crystal & symmetry & case & functional & remark & result & experiment \\
\hline
porous low-k organosilicate glass (SiCOH) with two methyl groups per three Si atoms (simulated as Si27C18O45H54) & - & reaction Si-CH3 + HCl → Si-Cl + CH4 of one molecule with one Si-CH3 bond, for one representative 1.83 Å Si–C bond, attacked Si coordinated by 3 O and 1 C, leaving C by 3 H and 1 Si, at 110°, 111° and 111° to the breaking bond & PBE0-D3(BJ) on r2SCAN+rVV10 geometries & the glass is a bond-switching model & calculated gap of the cell at Γ (before the molecule comes) 7.77 eV; calculated gap of the cell at Γ (with the molecule beside it, before it reacts) 7.83 eV; calculated gap of the cell at Γ (at the transition state) 6.34 eV; calculated gap of the cell at Γ (in the product) 7.72 eV & - \\
adsorbed BBr2 on Mo(321) & - & - & RPBE//rev-vdW-DF2 & the same calculation in rev-vdW-DF2 missed its lab check; some starts fell apart, so it may be short-lived & formation energy (against HBr(g), BH3(g) and H2(g)) -2.47 eV & - \\
a free-standing (-111) film of 6 cation layers cut from monoclinic (P21/c) Hf0.5Zr0.5O2 & - & Hf and Zr in alternate planes, bare, doped with 2 Y for Hf and 1 O vacancy per 44 Å² cell, dopants in the outermost cation layer & r2SCAN on r2SCAN+rVV10 geometries & not checked against measurements & solution energy (taking up bixbyite Y2O3 and giving off monoclinic HfO2) -0.328 eV per Y; change on doping in the vacuum-level step (face near the dopants minus far face) -1.11 eV & - \\
the reaction CHCHCCH* → CHCHC* + CH* on Rh(111) & - & - & rev-vdW-DF2 & - & C-C distance in the transition state (breaking bond) 1.87 Å; magnitude of the transition state's imaginary frequency (rigid slab) 602 cm-1; net Bader charge on the adsorbate in the transition state -0.64 e; zero-point correction to the forward barrier -0.07 eV & - \\
Ba2Bi3 & Immm, #71 & r2SCAN-optimized geometry with lattice parameters a < b < c & r2SCAN+SOC + Boltzmann transport with a constant relaxation time & the same calculation in r2SCAN missed its lab check on Hall coefficients for a constant mean free path; without dispersion, so weakly bound layers or chains may lie too far apart; a component's sign depends on the scattering that is assumed; so anisotropic that a polycrystal's value can lie far from the mean & ordinary weak-field Hall coefficient at 295 K (negative if electron-like) (field along a) -5.87 ×10⁻¹⁰ m³/C; ordinary weak-field Hall coefficient at 295 K (negative if electron-like) (field along b) 0.854 ×10⁻¹⁰ m³/C; ordinary weak-field Hall coefficient at 295 K (negative if electron-like) (field along c) 8.26 ×10⁻¹⁰ m³/C; ordinary weak-field Hall coefficient at 295 K (negative if electron-like) (averaged over directions) 1.08 ×10⁻¹⁰ m³/C & - \\
a-InGaZnO (In:Ga:Zn = 10:1:1) & - & O atom (bonded to 3 In and 1 Zn; 3.14 Å from the defect) at an O vacancy holding one H (charge +1; as H on metal; the missing O was bonded to 4 In; nearest metals In at 2.2 Å, In at 2.2 Å, In at 2.5 Å, In at 3.1 Å and Zn at 3.4 Å) & r2SCAN & not checked against measurements; a learned potential made the glass; without the cell's charged background, about 0.2 eV higher per unit of positive charge; with the core hole its sign may differ & initial-state O 1s binding-energy shift (relative to its element's mean in the defect-free film) 0.57 eV; initial-state O 1s binding-energy shift (relative to the same atom without the defect) 0.04 eV & - \\
SiO2 (amorphous, 4.1 surface OH per nm²) & - & C atom (in C4H10O2Si; bonded to 3 H and C; one of 2 alike) of the adsorbed product of the step O-H* + O-Si(OEt)3* → (O)2Si(OEt)2* + EtOH (earlier: Si(OEt)4 binds at O-H and loses OEt as EtOH), adsorbed at a surface density of 0.69 × 10¹⁴ per cm² & HSE06 ΔSCF on r2SCAN+rVV10 geometries & its lab check passed, but had no case like this; one small patch, and a learned potential made the glass; the surface is metastable, as it has a lower form; the product may have lower forms & core-level C 1s binding energy (from the vacuum level of the adsorbate-free surface, calibrated to one measured line) 290.58 eV & - \\
aqueous cleavage of the Si-Ge bond of Si(OSiH3)3-GeH3 (a cluster model of SiGe under its native oxide) by water & - & 3 additional explicit water molecules, pure water, associative mechanism & ωB97M-V/SMD//B3LYP-D4 & this method missed its lab check & electronic energy of the reactant complex relative to the separated reactants -28.4 kJ/mol; electronic energy of the first transition state relative to the separated reactants (Si-O forms) 2.2 kJ/mol; electronic energy of the first intermediate relative to the separated reactants (adduct) -0.5 kJ/mol; electronic energy of the second transition state relative to the separated reactants (Si-Ge breaks and H transfer) 39.7 kJ/mol; electronic energy of the second intermediate relative to the separated reactants (with the bond broken and a new group on the center) 1.3 kJ/mol; electronic energy of the third transition state relative to the separated reactants (H transfer) 6.0 kJ/mol & - \\
PtSi (102) surface & Pnma, #62 & outer planes as cut: Pt/Si/Pt/Si at depths of 0.0/0.6/0.7/1.0 Å, axes: 5.7 × 3.6 × 6.0 Å & r2SCAN+rVV10//rev-vdW-DF2 & not checked against measurements & work function 4.89 eV & PtSi (Pnma): work function = 5.4 eV (approximate mid-value of reported values) \\
4H-SiC & - & As–F defect pair (As_Si–F_C), most favourable atomic arrangement for each defect charge & HSE06 & not checked against measurements & lowest principal value of the elastic dipole (positive if it expands the crystal) (charge +1, Fermi level at the valence band top) 5.4 eV; middle principal value of the elastic dipole (positive if it expands the crystal) (charge +1, Fermi level at the valence band top) 13.0 eV; highest principal value of the elastic dipole (positive if it expands the crystal) (charge +1, Fermi level at the valence band top) 19.6 eV & - \\
clean Cu(111) & - & reaction HfCp2Me2 → Hf(C5H5)2Me* + Me* (HfCp2Me2 = bis(cyclopentadienyl)dimethylhafnium), 0.88 nm² slab cell, gas phase at 10 Pa & transition-state theory on rev-vdW-DF2//r2SCAN+rVV10 & this method missed its lab check on sticking probabilities; a lower path may exist; the product can fall back, so it assumes a further step that takes 1 s; with estimated vibrations & log10 of the net rate per site in s⁻¹, ignoring competing reactions (150 °C) -8.8; log10 of the net rate per site in s⁻¹, ignoring competing reactions (250 °C) -9.8; log10 of the net rate per site in s⁻¹, ignoring competing reactions (350 °C) -10.5; log10 of the net rate per site in s⁻¹, ignoring competing reactions (450 °C) -11.0 & - \\
one Au atom on free-standing monolayer h-BN with a four-atom hole (one N and its three neighbours) whose 6 rim atoms each carry one H & - & - & r2SCAN+rVV10 & not checked against measurements & barrier to pass through the sheet from where it lands 1.16 eV & - \\
S-doped GaAs (F-43m, 8.1×10²⁰ cm⁻³, 3.7% of As sites substituted) & - & periodic dopants in charge state q = 0, undoped lattice parameters from r2SCAN, w/o SOC & LAK on r2SCAN geometries & the same calculation in HSE06 missed its lab check & calculated change in the band gap (undoped host with as many electrons in jellium) -0.008 eV & - \\
Ru(0001) with one fcc-bound H atom per top-layer Ru atom & - & surface Ru atom (bonded to 3 H and 9 Ru, and to Cl of the adsorbate; 0.1 Å above the adsorbate-free surface's top heavy atom) beside reacted Cl2 (split into 2 × Cl (on Ru)), adsorbed at a surface density of 0.99 × 10¹⁴ per cm² & RPBE ΔSCF on r2SCAN+rVV10 geometries & other products may be lower & core-level Ru 3d5/2 binding energy (from the Fermi level, calibrated to one measured line) 280.00 eV; core-level Ru 3d5/2 binding-energy shift (relative to the substrate's own line) 0.01 eV & - \\
isolated Mo adatom on W(110) with 25% Zn in the top layer & - & - & PBEsol & not checked against measurements; the added element's arrangement is assumed & hopping diffusion barrier in the easiest direction 1.636 eV & - \\
reaction NiO(Cp)* → Ni(Cp)* + O* on Ni(111) & - & - & rev-vdW-DF2 & - & Ni-O distance in the transition state (breaking bond) 2.37 Å; magnitude of the transition state's imaginary frequency (rigid slab) 85 cm-1; net Bader charge on the adsorbate in the transition state -0.59 e; zero-point correction to the forward barrier 0.07 eV & - \\
amorphous InGaZnO4 with a low mass density of 5.24 g cm⁻³ & - & O atom (bonded to 1 In, 1 Ga and 1 Zn; 2.86 Å from the defect) at an O vacancy holding one H (charge -1; as H on metal; the missing O was bonded to 2 Ga and 1 Zn; nearest metals Ga at 1.7 Å, Ga at 1.8 Å, Zn at 3.1 Å, Zn at 3.3 Å and In at 3.4 Å) & r2SCAN & such values missed their lab check; a learned potential made the glass; metals trap two of the electrons, and in HSE06 such forms are almost never as stable as charge +1 & quadrupole coupling C_Q of ¹⁷O 4.99 MHz; field-gradient asymmetry η 0.39 & - \\
GaP & F-43m & in tension along [100], other stresses relaxed & PBEsol & - & true tensile stress (at 1% tensile strain) 0.98 GPa; true tensile stress (at 2.5% tensile strain) 2.52 GPa; true tensile stress (at 5% tensile strain) 5.17 GPa; true tensile stress (at 7.5% tensile strain) 7.95 GPa; true tensile stress (at 10% tensile strain) 10.7 GPa; true tensile stress (at 12.5% tensile strain) 13.4 GPa & - \\
gas-phase dissociative ionization e⁻ + Ru(iPrCp) → Ru + iPrCp⁺ (rearranged) + 2 e⁻ & - & - & r2SCAN-D4//ωB97X-D3(BJ) & not checked against measurements; an atom's spin-orbit lowering may be too small & thermochemical threshold energy at 0 K 10.16 eV & - \\
the gas-phase reaction [VPh4]2 → 2 VPh4 & - & - & ωB97M-V//PBE0-D3(BJ) & not checked against measurements; a ground state's spin is unsure; the dimer is a loose pair & dissociation enthalpy at 298 K 64.3 kJ/mol; Gibbs energy of reaction at 298 K and 1 bar -7 kJ/mol; Gibbs energy of reaction at 500 K and 1 bar -58 kJ/mol; Gibbs energy of reaction at 700 K and 1 bar -108 kJ/mol & - \\
B2H6 adsorbed on bare bixbyite In2O3(111) & - & coverage 0.56 per nm², intact & r2SCAN+rVV10 & not checked against measurements; at best metastable, as a reacted form is lower in r2SCAN+rVV10 & adsorption energy (negative if bound) -0.61 eV & - \\
PtS2 → PtS + S (gas phase) & - & - & ωB97M-V//ωB97X-D3(BJ) & not checked against measurements; spin-contaminated & bond dissociation energy at 0 K 3.25 eV & - \\
aqueous cleavage of the Ga-O bond of Ga(OH)2(H2O)-OIn(OH)2(H2O) (a cluster model of an oxide of In, Ga, Zn or Sn, such as IGZO or ITO) by H2O2 (keeping its O-O bond) & - & 3 additional explicit water molecules, 1 M etchant, pathway in which the metal first binds the incoming group & PBE0-D3(BJ)/SMD//B3LYP-D4 & this method missed its lab check; includes the metal's uptake of water; the metal may hold too few waters; forms with a further bridge, which can be much lower, were left out & Gibbs energy of the reactant complex relative to the separated reactants (25 °C) -35.1 kJ/mol; Gibbs energy of the first transition state relative to the separated reactants (Ga-O forms and H transfer, 25 °C) -8.3 kJ/mol; Gibbs energy of the intermediate relative to the separated reactants (with the bond whole and a new group other than water on the metal, 25 °C) -27.8 kJ/mol; Gibbs energy of the second transition state relative to the separated reactants (Ga-O breaks, 25 °C) 9.7 kJ/mol; Gibbs energy of the product complex relative to the separated reactants (25 °C) -19.8 kJ/mol & - \\
a-HfO2 with an OH site density of 6.7 sites/nm² & - & reaction OH* + toluidine → C7H8N* + H2O (toluidine = p-toluidine), 1.19 nm² surface unit cell & r2SCAN+rVV10 & one patch of a glass that a learned potential made & Bader charge of the reacting Hf atom at the transition state 2.72 e; Bader charge of the reacting O atom at the transition state -1.26 e; Bader charge of the reacting N atom at the transition state -1.33 e; Bader charge of the reacting H atom at the transition state 0.59 e & - \\
isolated neutral Kr–Cd diatomic system & - & energies in the center-of-mass system, collision at zero impact parameter, lowest state found & scalar-relativistic LDA & not checked against measurements & distance of closest approach (at 1 eV) 2.431 Å; distance of closest approach (at 3 eV) 2.113 Å; distance of closest approach (at 10 eV) 1.767 Å; distance of closest approach (at 30 eV) 1.468 Å; distance of closest approach (at 100 eV) 1.160 Å; distance of closest approach (at 300 eV) 0.915 Å & - \\
LuPd2Sn & Fm-3m & - & PBEsol + Boltzmann transport with electron-phonon scattering & the same calculation in r2SCAN missed its lab check on Hall coefficients for a constant mean free path & ordinary weak-field Hall coefficient at 295 K (negative if electron-like) 7.01 ×10⁻¹⁰ m³/C; phonon-limited Hall mobility at 295 K 16 cm²/(V s) & - \\
single Cs adatom on a free-standing pristine 1T-HfSe2 monolayer & - & - & RPBE on r2SCAN+rVV10 geometries & the same calculation in r2SCAN+rVV10 missed its lab check & binding energy (at its deepest site, against the free atom, positive if bound) 2.32 eV & - \\
Si vacancy on Rh-terminated Pnma Rh2Si(100) & - & unreconstructed, termination with the lowest surface energy & RPBE + transition-state theory with r2SCAN vibrations & the same calculation in r2SCAN missed its lab check on pure metals' adatoms & log10 of the defect's own diffusion coefficient in cm²/s at 300 °C (across [010]) -17.9; log10 of the surface mass-transport diffusivity δD in cm³/s at 100 °C (across [010], stoichiometric crystal) -43.2; log10 of the surface mass-transport diffusivity δD in cm³/s at 300 °C (across [010], stoichiometric crystal) -31.2; log10 of the surface mass-transport diffusivity δD in cm³/s at 400 °C (across [010], stoichiometric crystal) -27.9 & - \\
Si(100)-(2×1), with one H on each dimer atom & - & etch step (*Si)2(*SiH)SiF + HF(g) + HF(g) → (*Si)2SiF2 + *SiH2 + HF(g) (HF breaking the Si-Si dimer bond, with a second HF as the proton's relay), 1.18 nm² cell & ωB97M-V//r2SCAN+rVV10 with a CCSD(T) cluster correction & r2SCAN+rVV10 missed its lab check on barriers; other bonds change too & reverse barrier (from the adsorbed products) 0.92 eV & - \\
gas-phase reaction Al(CH3O)(CH3)2 → Al(CH3O)(CH3) + CH3 & - & - & a collision-limit estimate on r2SCAN-D4//PBE0-D3(BJ) with Lindemann falloff & not checked against measurements & log10 of an upper bound on the rate constant in s⁻¹ (300 °C, in 100 Pa of N2) -11.2 & - \\
diffusion of copper along a Σ7 (321)[-111] symmetrical tilt grain boundary in face-centered cubic gold & - & - & PBEsol & the same calculation in r2SCAN missed its lab check; may depend on the cell's width & migration barrier of the Cu interstitial or interstitialcy (along [-111]) 1.02 eV; migration barrier of the Cu interstitial or interstitialcy (along [1-45]) 1.02 eV & - \\
LaOs2Si2 & I4/mmm, #139 & after r2SCAN structural relaxation & LAK + Boltzmann transport with a constant mean free path & the same calculation in r2SCAN missed its lab check; so anisotropic that a polycrystal's value can lie far from the mean & ordinary weak-field Hall coefficient at 295 K (negative if electron-like) (field along a) 3.61 ×10⁻¹⁰ m³/C; ordinary weak-field Hall coefficient at 295 K (negative if electron-like) (field along c) 2.37 ×10⁻¹⁰ m³/C; ordinary weak-field Hall coefficient at 295 K (negative if electron-like) (averaged over directions) 3.19 ×10⁻¹⁰ m³/C & - \\